First-principles data

Compound	Symmetry	System	Theory	Remark	Result
ZrAuCu	P-6m2	(11-20) surface, 13.4 Å film	EAM (force field)	-	E_surf 1.34 J/m²
α-PbO2-type SnO2	Pbcn, #60	Re replacing Sn, site fraction 1/8	MACE-MPA-0 (machine-learned potential)	-	energy of substitution 1.69 eV
K3CrO8	I-42m	Ba substituting for K (12-fold site), 1 in 6	DFT (PBEsol)	-	energy of substitution -1.31 eV
Y2La3Mg	P4/mmm, #123	(101)-oriented surface, film thickness 10.6 Å	BLYP	doubtful: it includes the strain energy of another functional's geometry	E_surf 0.74 J/m²
In4Ga3N7	Cm	C substituting for N (site 6 of 7), 1 in 21	r2SCAN meta-GGA	-	energy of substitution 3.13 eV
TiMo3C2N2	P3m1	neutral H interstitial, 32-atom cell	r2SCAN meta-GGA	-	electronic DOS in a window of about ±0.4 eV centered on the Fermi energy 0.297 states/eV per atom; electron spin polarization in an energy window around E_F -9.46 %; total magnetic moment per cell 2.264 Bohr magnetons; largest single-site spin moment (m_max) 0.373 Bohr magnetons
AlTi2N	P63/mmc, #194	Co replacing Al, site fraction 1/8	HSE06 hybrid DFT	-	electronic DOS in a window of about ±0.4 eV centered on the Fermi energy 0.325 states/eV per atom
Hf2CuGa	Fm-3m	(110) surface, 9.2 Å film	DFT-LDA	doubtful: it includes the strain energy of another functional's geometry	E_surf 2.00 J/m²
Pd2Ge	P31m, #157	Sn replacing Pd (11-fold site), site fraction 1/18	r2SCAN meta-GGA	-	electronic DOS in a window of about ±0.4 eV centered on the Fermi energy 0.236 states/eV per atom
ordered Si0.5Ge0.5C	Pmn21, #31	-	DFT (PBEsol)	-	longitudinal wave speed c_L in a polycrystal 9.065 km/s; transverse sound velocity v_t of the polycrystalline aggregate 5.461 km/s; Debye temperature (elastic) 793.7 K
Al16Ir7Ti6	Fm-3m, #225	neutral missing Ir atom (site 1 of 2), 29-atom supercell, referenced to the pure elements	DFT (PBEsol)	-	E_f 2.77 eV
Hf3S2SeTe3	Cm, #8	ultrathin sheet, number of layers: 1	r2SCAN+D3(BJ)-ATM	-	valence band maximum below the vacuum level 4.88 eV
ordered GaAs0.8Sb0.2	I-4, #82	neutral Sb self-interstitial, 40-atom supercell, referenced to the pure elements	r2SCAN+D4	doubtful: it includes the strain energy of another functional's geometry	E_f 4.15 eV
Hf2Si	I4/mcm, #140	Zr replacing Hf, site fraction 1/16	DFT (PBEsol)	-	energy of substitution -0.06 eV
W4TaGe2Si8	I4/mmm, #139	-	TM	-	electronic DOS in a window of about ±0.4 eV centered on the Fermi energy 0.185 states/eV per atom
Si8C7Ge	Pmm2, #25	-	HISS	-	electronic DOS in a window of about ±0.4 eV centered on the Fermi energy 0.049 states/eV per atom
In3CoSc3Ge2	P-62m, #189	(10-10)-oriented surface, film thickness 18.2 Å	DFT (PBEsol)	-	vacuum work function 3.76 eV
InNiCoHf	F-43m, #216	-	PET-OMat-S (machine-learned potential)	-	Voigt–Reuss–Hill shear modulus 58.85 GPa; modulus of elasticity (Hill average) 155.3 GPa; elastic constant C11 190.4 GPa; elastic constant C12 120.4 GPa; elastic constant C44 83.28 GPa; ν_H 0.320
RuAsTe	P21/c, #14	(001)-oriented surface, film thickness 11.7 Å	PET-MAD-S 1.6 (machine-learned potential)	-	E_surf 1.05 J/m²
ZnCaSbH	R-3m, #166	(11-20)-oriented surface, film thickness 4.3 Å	optB88-vdW	-	valence band maximum below the vacuum level 4.75 eV
Cs2AuCdO	P21/m	(010) surface, 9.7 Å film	r2SCAN+D3(BJ)	-	E_surf 0.38 J/m²
RbSc5Te8	C2/m	-	DFT-LDA	doubtful: the gap is so narrow that the bands may be inverted	hole effective mass m_h* harmonically averaged over directions 0.218 m_0
PtFe2Ta	I-4m2, #119	-	MACE-MPA-0 (machine-learned potential)	-	frequency of the lowest Γ-point optical mode (negative values denote imaginary frequencies) 120.7 cm-1
CdPb5S3Se3	Pmm2, #25	neutral missing Pb atom (site 4 of 5), 24-atom supercell	DD-r2SCANH	-	theoretical widest band gap in the vicinity of the Fermi level 0.955 eV; theoretical gap between the highest occupied and lowest unoccupied levels 0.000 eV